| Crystal | Symmetry | System | Functional | Remark | Result |
|---|---|---|---|---|---|
| Ba2Pd6BAs | R-3m | phosphorus on the boron site, 1 in 4 | DFT-PBEsol | - | near-Fermi-level density of states (DOS, window half-width ≈ 0.4 eV) 0.512 states/eV per atom |
| Fe5Zn | Cmmm | - | DFT-PBEsol | - | magnetic moment 1.85 μB/atom |
| TiNbFe4(10-10) slab | P-3m1 | 4.0 Å film | SevenNet-0 (machine-learned potential) | - | surface energy σ 2.17 J/m² |
| Ti2MoAl | P4/mmm | neutral antisite aluminum on the titanium sublattice, 32-atom cell, from the pure elements | MACE-MPA-0 (machine-learned potential) | - | formation energy E_f 0.15 eV |
| corundum-type Ti2O3 | R-3c | Ir substituting for Ti, 1 in 16 | SCAN+rVV10 | - | near-Fermi-level density of states (DOS, window half-width ≈ 0.4 eV) 0.536 states/eV per atom |
| Hf3TiS2Se6 | P3m1 | Bi substituting for Se (site 4 of 6), 1 in 18 | HSE06+D3(BJ) | - | computed gap between the highest occupied and lowest unoccupied levels 0.000 eV |
| Sc2NbPt9 | P4/mmm | erbium on the scandium site, 1 in 4 | DFT-PBEsol | doubtful | near-Fermi-level density of states (DOS, window half-width ≈ 0.4 eV) 0.638 states/eV per atom |
| CsH2I | Pmmn | (100) surface, 10.8 Å film | DFT-PBEsol | - | surface energy σ 0.12 J/m² |
| Sr3As2 | Immm | (010) surface, 6.0 Å film | TM | - | EA 2.46 eV |
| Lu2Te3 | R-3 | - | DFT-r2SCAN | - | cell volume per atom 33.9 Å³/atom |
| Ir2Ga | P2/m | - | DFT-PBEsol | - | near-Fermi-level density of states (DOS, window half-width ≈ 0.4 eV) 0.568 states/eV per atom |
| Zr2ZnGa3 | R-3m | Y substituting for Zr, 1 in 8 | PET-MAD-S 1.6 (machine-learned potential) | - | ΔE_sub 0.09 eV |
| Ti6CBi2 | I4/mmm | (101) surface, 19.4 Å film | DFT-r2SCAN | - | work function 3.92 eV |
| γ-Ni2SiO4 | - | silver on the nickel site, 1 in 8 | DFT-r2SCAN | - | lattice parameter a 8.121 Å; mean dopant–neighbour distance over the 6 closest atoms 2.222 Å; atomic volume change ΔΩ/Ω0 2.973 % |
| CdBi2 | I4122 | - | SOGGA | doubtful | near-Fermi-level density of states (DOS, window half-width ≈ 0.4 eV) 0.317 states/eV per atom |
| KNaTeBr6(11-20) slab | P312 | 3.7 Å film | r2SCAN+rVV10 | - | work function 6.36 eV |
| MgCd2SSe2 | Imm2 | Bi substituting for Se, 1 in 10 | DFT-HSE06 | - | computed widest band gap in the vicinity of the Fermi level 0.853 eV; computed gap between the highest occupied and lowest unoccupied levels 0.853 eV; net spin magnetic moment per cell 1 μB; highest spin moment of any atom 0.297 μB |
| ScHfSn(100) slab | P4/nmm | 6.3 Å film | DFT-r2SCAN | - | near-Fermi-level density of states (DOS, window half-width ≈ 0.2 eV) 1.137 states/eV per atom |
| Hf2TiSi2 | P4/mbm | - | optB88-vdW | - | formation enthalpy -0.74 eV atom⁻¹ |
| IrPt3 | Pm-3m | neutral hydrogen in an interstitial position, 32-atom cell, Ir-rich | BEEF-vdW | doubtful: it includes the strain energy of another functional's geometry | formation energy E_f 1.02 eV |
| BaRh2GaAs(100) slab | I4mm | 6.3 Å film | DFT-HSE06 | doubtful: it includes the strain energy of another functional's geometry | surface energy σ 1.16 J/m² |
| La2AuAl6Ge4 | R-3m | neutral antisite aluminum on the germanium sublattice (site 1 of 2), 52-atom cell, from the pure elements | DFT-r2SCAN | - | formation energy E_f 0.96 eV |
| Cs4PtO4(100) slab | I4/m | 8.5 Å film | SevenNet-l3i5 (machine-learned potential) | - | surface energy σ 0.21 J/m² |
| Sr2Cu4AsSb3 | P-4m2 | - | DFT-r2SCAN | - | lattice parameter a 4.496 Å; length of lattice vector c 10.63 Å |
| VSnO2 | R-3m | lead on the tin site, 25% Pb | DFT-r2SCAN | - | spin polarization around the Fermi energy 76.86 %; net spin magnetic moment per cell 7.638 μB; highest spin moment of any atom 1.642 μB |
| YGe2TaO8 | I-4m2 | sulfur on the oxygen site (site 1 of 2), 3.12% S | DFT-r2SCAN | - | median of the optical transition energies 8.595 eV |
| Ni6Ag2Co3CuSn4 | Cm | - | DFT-PBEsol | - | near-Fermi-level density of states (DOS, window half-width ≈ 0.4 eV) 0.917 states/eV per atom; spin polarization around the Fermi energy -31.13 %; highest spin moment of any atom 1.054 μB; ΔE_mix vs. Pm Ni3AgCu2Sn2 and Pm Ni3AgCo2Sn2 7.393 meV atom⁻¹ |
| Na2MoCl5F | Cm | - | DFT-HSE06 | - | computed electronic band gap 1.40 eV |
| Ba2Ru3O10 | P-1 | neutral oxygen-site vacancy (site 2 of 4), 30-atom cell, from the pure elements | DFT-PBEsol | - | formation energy E_f 1.13 eV |
| Co3PtAl4 | P4/mmm | rhodium on the cobalt site (site 3 of 3), 1 in 12 | r2SCAN+SOC | - | near-Fermi-level density of states (DOS, window half-width ≈ 0.4 eV) 0.433 states/eV per atom |
| SrIr2B2 | Fddd | - | DFT-PBEsol | - | near-Fermi-level density of states (DOS, window half-width ≈ 0.4 eV) 0.192 states/eV per atom |
| Zr2TiMoSe8 | C2/m | sheet, 2 layers | DFT (LDA) | - | work function 5.49 eV |